First-principles data

RPBE//r2SCAN+rVV10 gives initially bare Mo(100), after adsorbing 5.1 N per nm² (0.79 nm² cell) (remark: r2SCAN+rVV10 missed its lab check on level shifts; r2SCAN+rVV10's magnetism here may be an artefact) a work function of 3.31 eV and a change in work function from the unmodified surface of -0.60 eV.
r2SCAN+rVV10 gives pseudomorphic Ni on Au(100) (1 monolayer) a work function of 4.52 eV, a shortest distance from the first layer to substrate Au of 2.59 Å, a Bader charge per atom of the first layer of 0.28 e, a magnitude of the top layer's Hirshfeld spin moment per atom of 0.93 μB and a top layer's d-band centre relative to the Fermi level of -1.48 eV.
r2SCAN+rVV10 predicts that Cl/Pt(110) with 2.3 Cl atoms nm⁻² adsorbed on the originally clean surface (0.87 nm² surface cell) (remark: its electronic state is in doubt; r2SCAN+rVV10's magnetism here may be an artefact; this method missed its lab check on level shifts) has a work function of 5.61 eV and a change in work function from the unmodified surface of 0.27 eV.
r2SCAN+rVV10 gives a coherent epitaxial Rh layer on a one-monolayer-thick MoS₂ sheet (2 ML coverage) a work function of 4.51 eV, a shortest distance from the first layer to substrate S of 2.32 Å, a Bader charge per atom of the first layer of 0.11 e, a magnitude of the top layer's Hirshfeld spin moment per atom of 1.64 μB and a top layer's d-band centre relative to the Fermi level of -1.65 eV.
r2SCAN+rVV10 gives an inhibitor layer of aniline (bound by aniline → C6H6N* + ½ H2) on bare WC(0001), ending in W (0.88 nm² cell, 1.1 molecules per nm²) (remark: another form of the layer is likelier) a work function of 3.75 eV.
rev-vdW-DF2 gives atomic O adlayer on Si-terminated Mo₃Si(110) (surface cell area 1.35 nm²) (remark: the surface itself rearranges; lies above a mixture of thinner and denser layers in rev-vdW-DF2) a work function (17.7 per nm²) of 5.92 eV and a mean Bader charge per adsorbate (17.7 per nm²) of -1.35 e.
r2SCAN+rVV10 predicts that H/Cu(110) with 5.6 H atoms nm⁻² adsorbed on the originally clean surface (0.72 nm² surface cell) (remark: this method missed its lab check on level shifts) has a work function of 4.69 eV and a change in work function from the unmodified surface of 0.15 eV.
PBEsol on rescaled r2SCAN geometries gives a free-standing [110] nanowire (d = 0.45 nm) of iridium (Ir) (Fm3̄m) (3 atoms per period) (remark: this method missed its lab check on elements' work functions; the relaxation wasn't fully converged) a work function of 5.21 eV.
rev-vdW-DF2 predicts that an adlayer of (CH3)3CN on W(110) (1.78 nm² cell) has a work function (2.2 per nm²) of 3.77 eV, a mean Bader charge per adsorbate (2.2 per nm²) of -0.99 e, a work function (2.8 per nm²) of 3.56 eV, a mean Bader charge per adsorbate (2.8 per nm²) of -0.99 e, a work function (3.4 per nm²) of 3.37 eV and a mean Bader charge per adsorbate (3.4 per nm²) of -1.00 e.
PBEsol on rescaled r2SCAN geometries predicts that a free-standing 0.47 nm diameter [100] nanowire of RuSi (Pm-3m) (4 atoms per repeat, as Ru2Si2) (remark: this method missed its lab check on elements' work functions) has a work function of 4.16 eV.
rev-vdW-DF2 predicts that an adlayer of atomic H on Si-terminated HfSi(210) (axes b < c < a) (1.07 nm² cell) (remark: lies above a mixture of thinner and denser layers in rev-vdW-DF2) has a work function (9.4 per nm²) of 4.46 eV and a mean Bader charge per adsorbate (9.4 per nm²) of -0.54 e.
r2SCAN predicts that a free-standing [110] nanowire (d = 0.8 nm) of copper dialuminide (CuAl₂) (I4/mcm) (30-atom Al₂₀Cu₁₀ repeat unit) (remark: this method missed its lab check on elements' work functions) has a work function of 4.20 eV.